Computed values

Formula, Symmetry, Theory, Result
CrMnP2, "P21/m, No. 11", r2SCAN, Vzz at the Cr nucleus -1.91 ×10²¹ V/m²; asymmetry parameter η of the Cr EFG tensor 0.72; magnitude of CQ(Cr) 6.91 MHz; frequency of the uppermost Cr NQR line 3.74 MHz; Vzz at the Mn nucleus -3.67 ×10²¹ V/m²; asymmetry parameter η of the Mn EFG tensor 0.15
EuSnBr4, "R-3m, No. 166", r2SCAN+rVV10, Vzz at the Eu nucleus 3.90 ×10²¹ V/m²; asymmetry parameter η of the Eu EFG tensor 0.00; magnitude of CQ(Eu) 85.1 MHz; frequency of the uppermost Eu NQR line 25.5 MHz